{"formula": "an α-In2Se3-type monolayer of Al2S2Se (S-Al-S-Al-Se from the bottom)", "case": "the polar form is the one with its fourfold metal below, in a form with sixfold metals and the middle anion off-centre, on the polar form's lattice", "xc": "DFT (PBEsol)", "remark": "not checked against measurements", "E − E_polar [meV per 5-atom cell]": 90.66}
{"formula": "SiMe3Cl adsorbed on fluorinated bixbyite In2O3(111), with 10.1 F per nm²", "case": "coverage 0.56 per nm², intact", "xc": "ωB97M-V//r²SCAN+rVV10", "remark": "not checked against measurements; one of several forms of this termination; at best metastable, as a reacted form is lower in r2SCAN+rVV10", "adsorption energy E_ads (negative = exothermic) [eV]": -0.93}
{"formula": "2H-AlN", "case": "Zr(Al)-S(N) pair, charge +1, spin 1/2, about Cs symmetry, nucleus: N with 3 Al at 1.85 to 1.87 Å and 1 Zr at 2.13 Å, 2.13 Å from the atom with the most spin", "xc": "HSE06 hybrid DFT", "principal component of A(¹⁴N) with the smallest absolute value [MHz]": -3.04, "nitrogen-14 hyperfine interaction tensor eigenvalue with the middle absolute value [MHz]": -3.21, "¹⁴N hyperfine A-tensor eigenvalue with the largest absolute value [MHz]": 3.66, "core polarisation term of the ¹⁴N isotropic HFCC [MHz]": -1.44}
{"formula": "H-containing O vacancy near the interface of Al2O3 on an In-terminated InP(001) surface", "case": "0.1 Å into the amorphous Al2O3 from interface 1, the upper cation-terminated (001) face of InP against Al2O3", "xc": "HSE06 hybrid DFT", "remark": "one site in one model; includes a wider rearrangement of the stack; the passivant doesn't stay bonded at the defect; a nearby site is lower; a lower state of another sort isn't counted; not checked against measurements", "passivation energy referenced to molecular H2 (negative = exothermic, EF at mid-gap of InP) [eV]": -1.40}
{"formula": "amorphous mixed oxide of indium, gallium and zinc in the atomic proportions 3:2:1", "case": "O atom (neighbours Ga at 1.85 Å (which has 4 O), In at 2.15 Å (5 O), In at 2.28 Å (6 O)), defect-free, quenched sample 6", "xc": "r²SCAN ΔSCF", "remark": "not checked against measurements; a learned potential made the glass", "O 1s core-level binding energy shift relative to the O average in the defect-free film [eV]": 0.01}
{"formula": "amorphous In-Zn oxide (In:Zn = 1:1)", "case": "Zn atom (bonded to 4 O; 3.44 Å from the defect) at an O vacancy holding one H (charge -1; as H on metal; the missing O was bonded to 3 In; nearest metals In at 2.1 Å, In at 2.2 Å, In at 2.3 Å, Zn at 3.1 Å and Zn at 3.2 Å)", "xc": "r2SCAN meta-GGA", "remark": "such values missed their lab check; a learned potential made the glass; it may ionize in a larger cell; metals trap two of the electrons, and in HSE06 such forms are almost never as stable as charge +1", "⁶⁷Zn quadrupolar coupling constant C_Q [MHz]": 35.4, "quadrupolar asymmetry": 0.32}
{"formula": "monoclinic HfO2(-111) fluorinated to 18.3 F atoms/nm²", "case": "surface Hf atom (bonded to 4 F and 4 O; 2.2 Å below the adsorbate-free surface's top heavy atom) beside intact adsorbed NH3, coverage 0.76 per nm²", "xc": "HSE06 ΔSCF on r²SCAN+rVV10 geometries", "remark": "its lab check passed, but had no case like this; the surface is metastable, as it has a lower form; its calibration, in a metal, may not carry over; a bond of the surface opens; less sure for a transition metal in a compound", "BE(Hf 4f7/2) relative to E_vac of the surface prior to adsorption (single-line experimental calibration) [eV]": 25.00}
{"formula": "clean RuAl(110)", "case": "surface Al atom (bonded to 6 Ru and 3 Al, and to C and 2 Co of the adsorbate; level with the adsorbate-free surface's top heavy atom) beside intact adsorbed dicobalt hexacarbonyl tert-butylacetylene, coverage 1.00 per nm²", "xc": "RPBE ΔSCF on r²SCAN+rVV10 geometries", "remark": "its lab check passed, but had no case like this; partly dissociated, with a bond stretched by over 18%; its calibration, in a metal, may not carry over; at best metastable, as a reacted form is lower", "Al 2p3/2 core-level binding energy (CLBE, Fermi-level reference, aligned to one measured peak) [eV]": 72.18}
{"formula": "diamond-cubic Ge", "case": "S(Ge)-P(Ge) pair, in its lowest form at each charge", "xc": "r2SCAN meta-GGA", "relaxation volume in charge state +1 with the Fermi level at the valence band maximum [Å^3]": 1.5, "relaxation volume in charge state +1 with the Fermi level at the conduction band minimum [Å^3]": 9.0, "slope of defect formation energy vs. (001) biaxial tensile strain, charge state +1, Fermi level at VBM [meV/%]": -9, "rate of change of the formation energy with uniaxial-stress tensile strain along [110], q = +1, Fermi energy at the valence band edge, lowest value over orientations [meV/%]": -65, "max ∂E_form/∂ε for [110] uniaxial stress, tension positive, maximum taken over orientations, charge state q = +1, εF = VBM [meV/%]": 56}
{"formula": "reaction of adsorbed TiBr4 with adsorbed SiI3 to adsorbed TiBr3 and adsorbed SiBrI3 on Si-terminated C49-TiSi2(021) (axes a < c < b)", "xc": "harmonic transition-state theory on optB88-vdW//rev-vdW-DF2", "remark": "the same calculation in rev-vdW-DF2 missed its lab check on barriers; an adsorbed state has a lower form, perhaps behind a barrier; the surface itself rearranges; an adsorbate has partly split; close to its periodic image, so may depend on the cell's size; only an estimate, as no saddle converged; further bonds break past the saddle", "log10 of the forward rate constant in s⁻¹ at 200 °C, per site at unit coverages": 2.6, "log10 of the forward rate constant in s⁻¹ at 300 °C, per site at unit coverages": 4.3, "log10 of the forward rate constant in s⁻¹ at 400 °C, per site at unit coverages": 5.4}
{"formula": "Ni3Si", "sg": "Pm-3m, cubic", "case": "L12 structure, in shear on (111) along [11-2], other stresses relaxed", "xc": "r2SCAN meta-GGA", "true shear stress τ at γ = 1.4% [GPa]": 1.39, "true shear stress τ at γ = 3.5% [GPa]": 3.32}
{"formula": "F-adsorbed Au(100) (θ = 23.8 F/nm², initially adsorbate-free surface)", "case": "removal of one surface atom as AuF2(g), 1.34 nm² cell", "xc": "RPBE//r²SCAN+rVV10", "remark": "not checked against measurements; a rebuilt layer, which a real surface needn't reach; an upper bound", "lowest removal energy found among the sites, with any ligands supplied by the surface [eV]": 1.34}
{"formula": "monoclinic ZrO2", "sg": "P21/c, monoclinic", "case": "point defect Ni(Zr), net spin 2 μB at charge +2 and 1 μB at charge +1, in a metastable form at charge +2", "xc": "HISS", "remark": "the same atoms are lower as another defect", "generalised configuration coordinate offset ΔQ between the +2 and +1 charge states [amu^½ Å]": 2.77, "ΔR_max between charge states +2 and +1 [Å]": 0.18}
{"formula": "HfO2 + 3.12 at.% Sr (cation basis), orthorhombic Pbca, antipolar, with 1.56% of O sites empty to balance the dopant charge", "case": "clamped to the polar phase's (001) plane at +2% biaxial strain, in its own lowest orientation, one quasi-random Hf31SrO63 cell", "xc": "r2SCAN meta-GGA", "remark": "not checked against measurements", "short lattice constant of the pseudocubic cell [Å]": 4.948, "pseudocubic lattice parameter bpc, with apc ≤ bpc ≤ cpc [Å]": 5.136, "long-axis lattice parameter of the pseudocubic cell [Å]": 5.364}
{"formula": "monolayer of HfSe2 atop a polar Al2Se3 monolayer isostructural with α-In2Se3", "case": "1×1 on 1×1 cells, the polar layer strained to fit, the polar layer's dipole away from HfSe2, which lies on its sixfold side", "xc": "rev-vdW-DF2", "remark": "not checked against measurements", "V(top vacuum) − V(bottom vacuum) [V]": -1.799}
{"formula": "H2O2 adsorbed on GaN(0001), with NH2 on three in four of the top Ga atoms and NH3 on the rest", "case": "coverage 0.95 per nm², intact", "xc": "ωB97M-V//r²SCAN+rVV10", "remark": "not checked against measurements; the slab has an unscreened polarization field", "adsorption energy E_ads (negative = exothermic) [eV]": -0.43}